NaTiNBr in R3m / PBEsol / atomic volume 15.8 Å³ per atom
Ni8GeSi7 in Cm / PBEsol / atomic volume 12.0 Å³ per atom
ZrSnGeSi3N8 in R3m, uniaxial strain ε = +2.4% along [0001] / r2SCAN / atomic volume 10.5 Å³ per atom
AlB3N4 in Imm2 / MACE-MPA-0+D3(BJ) (machine-learned potential) / atomic volume 9.4 Å³ per atom
Ce2RuAlO6 in P4/mmm, at 10 GPa / PBEsol / atomic volume 10.7 Å³ per atom
MgCd2ZnO4 in P3m1 / revPBE+U / atomic volume 14.7 Å³ per atom
In2PN in R3m / PET-OMat-S (machine-learned potential) / atomic volume 21.0 Å³ per atom
Fe4Co5Pt in Cmmm, -0.5% uniaxial strain along [001] / PET-OMat-S (machine-learned potential) / atomic volume 12.0 Å³ per atom
stannite Cu2MnSnSe4 in I-42m / PBEsol / atomic volume 23.0 Å³ per atom
Pd3Hg in Pm-3m / PET-OMAD-S (machine-learned potential) / atomic volume 15.7 Å³ per atom
Co2PI in P-6m2 / revPBE / atomic volume 16.3 Å³ per atom
RuCuAl4 in P4/mmm, ε_biax = +1.5% in the (110) plane / PET-OMAD-S (machine-learned potential) / atomic volume 16.5 Å³ per atom